Simulation summary

We ran r2SCAN meta-GGA on the tetragonal Al4Ru(210) surface (space group P-42_1c, no. 114) and found that its workfunction is 4.26 eV.
When the (001) surface of Pd6PbTe2 (space group I4mm) is calculated with RPBE, the RPBE-calculated hydrogen adsorption energy ΔE_H* is 0.55 eV, the RPBE-calculated sulfur adsorption energy ΔE_S* is 0.589 eV and the DFT-RPBE ΔΔE_ads(H − S) is -0.04 eV.
When Cu2GeTe3 (space group Cc) is calculated with r2SCAN meta-GGA, the D_calc is 6.01 g/cc, the decomposition energy (negative if stable) is 15 meV atom⁻¹ and the E_coh is 3.20 eV per atom. In the lab, Cu2GeTe3 (phase not stated) shows a density of 5.92 g/cm³.
We ran r2SCAN+U on monoclinic Mo15WCa8O32 (space group C2, no. 5) and found that its volume is 13.6 Å³/atom.
When monoclinic Pd7Ni5 (space group C2/m, no. 12) is calculated with r2SCAN meta-GGA, the bulk modulus is 178 GPa.
When trigonal SnNaCs (space group P-3m1, no. 164) is calculated with r2SCAN+rVV10, the interlayer sliding barrier is 0.11 meV/Å² and the energy barrier for interlayer sliding at the more resistant gap if two exist is 0.11 meV/Å².
When the tetragonal Zr2Hf3Si4(102) surface (space group P4_12_12, no. 92) is calculated with r2SCAN meta-GGA, the workfunction is 3.92 eV.
When the cubic SnRh15Y16(311) surface (space group Fm-3m, no. 225) is calculated with r2SCAN meta-GGA, the surface energy per unit area is 1.43 J/m2.
When Bi5Ga2O12 (space group C2/m) is calculated with r2SCAN+rVV10, the G is 47 GPa and the elastic modulus is 128 GPa.
When orthorhombic SnHo3Se2 (space group Immm, no. 71) is calculated with r2SCAN+rVV10, the heat of formation is -1.69 eV per atom.
When monoclinic SnNi3Y8F32 (space group C2/m, no. 12) is calculated with r2SCAN+U, the heat of formation is -3.82 eV per atom.
We ran r2SCAN meta-GGA on the (111) surface of L12 Pt3In (space group Pm-3m) (remark: on (111), next to Pt) and found that its r2SCAN H2O* dissociation barrier is 0.91 eV, its activation barrier E_a for dissociative adsorption of H2O(g) calculated with the r2SCAN functional is 0.55 eV and its H2O dissociation TS energy (r2SCAN) is 0.553 eV.
When alpha-MgSO4 is calculated with r2SCAN+U, scaled to measurement, the Mn²⁺ emission energy (r2SCAN+U) is 1.95 eV.
When hexagonal BaGe3O4 (space group P-62c, no. 190) is calculated with HSE06 hybrid DFT, the calculated energy gap is 3.07 eV.
When tetragonal Pt6TaMg (space group P4/mmm, no. 123) is calculated with r2SCAN meta-GGA, the magnetization M is 0.00 μB per atom.
We ran r2SCAN meta-GGA on cubic GaAgY2 (space group Fm-3m, no. 225) and found that its heat of formation is -0.52 eV per atom.